compound, case, functional, remark, result
polar Pca2₁ orthorhombic ZrO2, "(011) thin film, +2% biaxial misfit strain, collective polarization reversal with the roles of the polar and spacer layers interchanged", LDA, not checked against measurements, "switching barrier Eb 46.1 meV per formula unit; c-axis spontaneous polarization, half the polarization change on switching 51.9 μC cm⁻²"
"wurtzite AlN:Mg,Zr (12.5 cation% Mg, 12.5 cation% Zr, dopants filling adjacent basal cation planes sequentially)", "stress: 0, cell: Al36Mg6Zr6N48, polarization reversal path: lowest found without constraints, formula units switched: 48", LDA, not checked against measurements, switching barrier Eb 70.9 meV per formula unit
"wurtzite AlN:Mg,Zr (25 cation% Mg, 25 cation% Zr, dopants filling adjacent basal cation planes sequentially)", "stress: 0, cell: Al24Mg12Zr12N48, polarization reversal path: lowest found without constraints, formula units switched: 48", PBEsol, not checked against measurements; its saddle is one of uniform reversal, switching barrier Eb 35.9 meV per formula unit
Gd-doped polar orthorhombic HfO2 (Pca2₁) with Gd on 12.5% of cation sites and charge-compensating vacancies on 3.12% of O sites, "(111) film, εxx = εyy = +2%, single SQS cell (Hf28Gd4O62), lowest unconstrained switching pathway found, 32 f.u. switched", r²SCAN+rVV10, not checked against measurements, switching barrier Eb 39.0 meV per formula unit
cobalt-doped wurtzite ZnO (16.7% of cation sites), "0 GPa, one Zn40Co8O48 quasirandom supercell, lowest of the unconstrained ferroelectric switching paths found, 48 formula units", PBEsol, "not checked against measurements; a structure has almost no gap, so the k-mesh may be too coarse", switching barrier Eb 59.2 meV per formula unit
"(Be, Zr)-codoped w-GaN with Be on 25% and Zr on 25% of cation sites", "cell relaxed to zero stress, single Ga24Be12Zr12N48 SQS, all units switched together via the layered hexagonal phase", HSE06 on r²SCAN+rVV10 geometries, not checked against measurements, switching barrier Eb 216.1 meV per formula unit
Sr-doped polar orthorhombic Hf0.5Zr0.5O2 (Pca2₁) with Sr on 3.12% of cation sites and charge-compensating vacancies on 1.56% of O sites, "(001) epitaxial film, biaxial strain of +1%, alloy modelled by one Zr16Hf15SrO63 SQS, spatially uniform switching by oxygen transit through the metal planes, via Pbcm", r2SCAN, not checked against measurements, "switching barrier Eb 163.7 meV per formula unit; energy difference between the reversed and initial states at fixed dopant positions 0.8 meV per formula unit; c-axis spontaneous polarization, half the polarization change on switching 68.0 μC cm⁻²"
polar orthorhombic (Pca21) ZrO2 with Ge on 3.12% of the cation sites and Sn on 3.12% of the cation sites, "zero stress, single Zr30GeSnO64 SQS, homogeneous polarization switching via the tetragonal phase", r²SCAN+rVV10, not checked against measurements, "switching barrier Eb 25.6 meV per formula unit; energy difference between the reversed and initial states at fixed dopant positions 4.1 meV per formula unit; c-axis spontaneous polarization, half the polarization change on switching 47.8 μC cm⁻²"
wurtzite AlN co-doped with Ti on 8.33% of cation sites and C on 8.33% of anion sites, "0 GPa, one Al44Ti4C4N44 quasirandom supercell, lowest of the unconstrained ferroelectric switching paths found, 48 formula units", HSE06 on r²SCAN+rVV10 geometries, not checked against measurements, switching barrier Eb 81.2 meV per formula unit